When the reaction BCl2* → BCl* + Cl* on Mo(321) is calculated with harmonic transition-state theory on r²SCAN+rVV10//rev-vdW-DF2 (remark: the same calculation in rev-vdW-DF2 missed its lab check on barriers; no saddle, as the path falls straight to the products; a reactant or product has no intact minimum), the log10 of the backward rate constant in site⁻¹ s⁻¹ at 300 °C and unit coverages is -5.5.
We ran harmonic transition-state theory on r²SCAN+rVV10//rev-vdW-DF2 on the reaction BH2OH* → BHOH* + H* on Ru(0001) (remark: the same calculation in rev-vdW-DF2 missed its lab check on barriers; a bond is so stretched that an adsorbate may be little more than its pieces) and found that its log10 of the backward rate constant in site⁻¹ s⁻¹ at 300 °C and unit coverages is 9.8.
When SiH$_{3}$Cl* → SiH$_{2}$Cl* + H* on F-precovered, Si-terminated tetragonal MoSi$_{2}$(112) (14.5 F/nm²) (1.24 nm² cell) is calculated with harmonic transition-state theory on r²SCAN+rVV10//rev-vdW-DF2 (remark: the same calculation in rev-vdW-DF2 missed its lab check on clean surfaces' barriers; the surface itself rearranges; the layer rearranges into a higher form than its reference, and a lower one may exist; the layer has a lower arrangement that the search missed; may include a further rebuilding of the surface), the log10 of the backward rate constant in site⁻¹ s⁻¹ at 300 °C and unit coverages is -0.2.
When the reaction Ti(CH3)2(Cp)* → Ti(CH3)2* + (Cp)* on Si-terminated C49-TiSi2(021) (axes a < c < b) is calculated with harmonic transition-state theory on RPBE//rev-vdW-DF2 (remark: a bond is so stretched that an adsorbate may be little more than its pieces), the log10 of the backward rate constant in site⁻¹ s⁻¹ at 300 °C and unit coverages is 5.5.